Computed values

According to PBE, a (100)-oriented surface of CuRbTe [P4/nmm] (9.4 Å film) has an EA of 2.23 eV.

According to HSE06@PBE, a (100)-oriented surface of GeSe2 [Fdd2] (12.7 Å film) has an E_vac − E_VBM of 5.91 eV.

According to r2SCAN, a (100)-oriented surface of GeSiO4 [Cmmm] (9.2 Å film) has a surface energy per unit area of 1.46 J/m2.

According to r²SCAN+rVV10, neutral Se(Ge) (site 3 of 4) in Ge4SSe3 [Pm] (32-atom cell, from the pure elements) (remark: doubtful: it includes the strain energy of another functional's geometry) has a defect formation enthalpy ΔHf of 1.56 eV.

At the LDA level, Ge substituting for In in In [I4/mmm] (1 in 27) shows a substitution energy of 0.41 eV.

At the PBE level, neutral V(Cd) (next to 3 S and 1 Se) in ZnCdSSe [P3m1] (32-atom cell) shows a mean outward relaxation of the nearest neighbours around the defect of -0.139 Å and a largest atomic shift in the host crystal of 0.164 Å.

According to PBE, PbTa2SiGe4 [P-42m] has a theoretical band gap Eg of 0.00 eV.

At the MACE-MPA-0 (machine-learned potential) level, InAlGaP2As [Cm] shows a formation energy of -0.38 eV/atom.

According to LDA, a (10-10)-oriented surface of GaAl5N6 [P31m] (4.7 Å film) (remark: doubtful: it includes the strain energy of another functional's geometry) has a surface energy per unit area of 2.82 J/m2.

According to PBE, a sheet of CdI2-type HfS2 (1 layer) has a conduction-band effective mass of 0.39 m₀.

According to PET-OMAD-S (machine-learned potential), TiHfNbC3 [P3m1] has a Hill-averaged shear modulus GH of 168.5 GPa, an E_VRH of 413.9 GPa, an elastic stiffness c11 of 468.4 GPa, an elastic stiffness c12 of 135.9 GPa, an elastic stiffness c13 of 157.9 GPa and an elastic stiffness c33 of 443.7 GPa.

According to vdW-DF-C09, ScGe2SbSe5 [P3m1] (remark: doubtful: it includes the strain energy of another functional's geometry) has a formation energy of -0.71 eV/atom.

At the MACE-MPA-0 (machine-learned potential) level, chalcopyrite MgSiN2 [I-42d] shows an average volume per atom of 10.8 Å^3/atom.

At the SevenNet-0 (machine-learned potential) level, a (001)-oriented surface of FeB-type MnB [Pnma] (4.1 Å film) shows a surface energy per unit area of 2.53 J/m2.

At the PBE level, a (110)-oriented surface of MgO (8.9 Å film) shows an EA of 2.54 eV. As measured, MgO (Fm-3m) has an electron affinity of 1 eV.

According to PET-OMAD-S (machine-learned potential), a (110)-oriented surface of Li2SiO3 [Cmc21] (9.2 Å film) has a surface energy per unit area of 1.58 J/m2.